DFT results

SrCm₂O₄ (Cmcm, No. 63) / r²SCAN / electron DOS effective mass: 0.89 m₀ / conduction-band effective DOS at 300 K: 2.1e+19 cm⁻³ / spacing of the two lowest conduction bands in the spin channel of the CBM: 0.15 eV / mh: 8.1 m₀ / DOS effective mass m*_DOS (holes): 10 m₀ / VB effective density of states at 300 K: 8.5e+20 cm⁻³
SnNb₄Ta₃ (P4/mmm, No. 123) / r²SCAN / Ta–Nb nearest-neighbor distance: 2.84 Å / Nb–Sn nearest-neighbor distance: 2.93 Å
BiZn₄Pd₁₅ (P4/mmm, No. 123) / r²SCAN / enthalpy of formation: -0.3 eV/atom
CrTiO₈S (P1, No. 1) / r²SCAN / 3d orbital population per Cr atom (occupied states): 3.8 / occupied Cr 3d band centre relative to the VBM: -4.04 eV / 3d orbital population per Ti atom (occupied states): 1.9 / occupied Ti 3d band centre relative to the VBM: -3.71 eV / 3p orbital population per S atom (occupied states): 1.2 / occupied S 3p band centre relative to the VBM: -6.06 eV
ordered CaGa₀.₅Al₀.₅ (Cmcm, No. 63) / r²SCAN / reflectance at 450 nm: 54 % / reflectance at 550 nm: 57 % / reflectance at 633 nm: 60 % / reflectance at 650 nm: 61 %
Ti₃RhSe₆ (R-3, No. 148) / r²SCAN / interband contribution to ε2 at 0.5 eV: 55 / interband contribution to ε2 at 0.75 eV: 36 / interband contribution to ε2 at 1 eV: 20 / interband contribution to ε2 at 1.25 eV: 12 / interband contribution to ε2 at 1.5 eV: 13 / interband contribution to ε2 at 2 eV: 10
scheelite-type MoBaO₄ (I4₁/a, No. 88) / r2SCAN shifted to the HSE06 gap / direct optical absorption onset E_onset at 1 μm⁻¹: 5.69 eV / theoretical onset energy in excess of the band gap Eg: 0.10 eV / direct optical absorption onset E_onset at 10 μm⁻¹: 5.82 eV / α_dir(589 nm): 0.00 per μm / ideal PCE at 0.5 μm absorber thickness (direct transitions only): 0.0 %
Ag₂BaBr₄ (I-42d, No. 122) / HSE / theoretical bandgap energy: 3.5 eV
AuFeNb₂ (P4/mmm, No. 123) / r²SCAN / average Bader volume of Nb: 14.9 Å^3 / average Bader volume of Fe: 13.8 Å^3 / average Bader volume of Au: 20.8 Å^3
Ag4GaAl7 (P-3m1) / r²SCAN / electric field gradient Vzz at Ga: -6.20 ×10²¹ V/m² / EFG asymmetry (Ga): 0.00 / modulus of the gallium nuclear quadrupole coupling e²Qq/h: 25.6 MHz / max. NQR freq. (Ga): 12.8 MHz
YAlSi (Cmcm) / r²SCAN / (ρλ)_max (worst transport axis): 34.0 ×10⁻¹⁶ Ω m²
K₂CAsPO₇ (P2₁/m, No. 11) / r²SCAN / C–O nearest-neighbor distance: 1.23 Å / P–O nearest-neighbor distance: 1.49 Å / As–O nearest-neighbor distance: 1.82 Å / K–O nearest-neighbor distance: 2.62 Å
Zr₆K₂O₁₃ (C2/m, No. 12) / r²SCAN / electric field gradient Vzz at K: 2.19 ×10²¹ V/m² / EFG asymmetry (K): 0.67 / modulus of the potassium nuclear quadrupole coupling e²Qq/h: 3.20 MHz / max. NQR freq. (K): 1.72 MHz
Ta2VMo (Fm-3m) / r²SCAN / optical absorption per unit volume of a small spherical particle in water between 400 and 700 nm: 12 μm²/μm³ / optical absorption per unit volume of a small spherical particle in water between 700 and 1350 nm: 4.6 μm²/μm³
GaAgNi₂ (P4/mmm, No. 123) / r²SCAN / Ni–Ag nearest-neighbor distance: 2.59 Å / Ni–Ga nearest-neighbor distance: 2.59 Å
In₄Cl₃F (Pmn2₁, No. 31) / r2SCAN+rVV10 / theoretical bandgap energy: 1.6 eV